Simulation summary

| Crystal | Symmetry | Case | Theory | Remark | Result | lab value |
|---|---|---|---|---|---|---|
| trigonal Ti2MoCu3 | P3m1, no. 156 | - | DFT (LDA) | - | heat of formation 0.1 eV/atom | - |
| tetragonal MoNbN2 | P4/mmm, no. 123 | - | DFT-PBE | - | density of states within about 0.2 eV of the Fermi energy 0.591 states/eV per atom | - |
| monoclinic Sc2O3 | C2/m, no. 12 | - | DFT-PBE | - | minimum optical phonon frequency ω_min at the Γ point (imaginary modes negative) 99.23 cm^-1 | - |
| orthorhombic ordered W0.5Mo0.5N | Pmm2, no. 25 | -2% biaxial strain in the (100) plane | DFT-r2SCAN | - | density of states within about 0.2 eV of the Fermi energy 0.498 states/eV per atom; strain energy per atom 20.32 meV per atom; mean in-plane normal stress in the tension-positive convention -16.39 GPa | - |
| Ni3SO6 | R3 | on the lattice of Ni3SeO6 | DFT-PBEsol | without LO-TO splitting | maximum zone-center phonon frequency (no LO-TO splitting) 647 cm^-1 | - |
| tetragonal SnF2 | P41212, no. 92 | -1% biaxial strain in the (110) plane | DFT-r2SCAN | doubtful: it includes the strain energy of another functional's geometry | strain energy per atom -1.708 meV per atom | - |
| TiSiC2 | P3m1 | - | DFT-PBE | - | K0 182 GPa | - |
| trigonal In2Al4N5P | P3m1, no. 156 | +0.5% biaxial strain in the (0001) plane | DFT-PBE | - | density of states within about 0.4 eV of the Fermi energy 0.042 states/eV per atom | - |
| HfSiO4 | P63mc | - | DFT-PBEsol | - | theoretical density 3.240 g/cm³; mean nearest-neighbor separation 1.677 angstrom; cell length a 5.815 angstrom; unit-cell parameter c 9.472 angstrom; mean distance d_avg of the 4 nearest atoms from the Hf site 1.931 angstrom | HfSiO4 (hafnon, I41/amd): density = 6.976 g/cm³ (X-ray) |
| rhombohedral Co2Pd2Mn | R3m, no. 160 | +1.2% biaxial strain in the (0001) plane | DFT-PBEsol | doubtful | density of states within about 0.2 eV of the Fermi energy 1.036 states/eV per atom; maximum local spin moment 3.364 Bohr magnetons; strain energy per atom 3.656 meV per atom | - |
| trigonal ordered Ta0.5Nb0.5N | P3m1, no. 156 | - | DFT-PBEsol | - | density of states within about 0.2 eV of the Fermi energy 0.247 states/eV per atom; mean Fermi speed 3.304 10⁵ m/s | - |
| tetragonal Mg4Bi2Se | P4/mmm, no. 123 | - | DFT-r2SCAN | - | density of states within about 0.2 eV of the Fermi energy 0.349 states/eV per atom | - |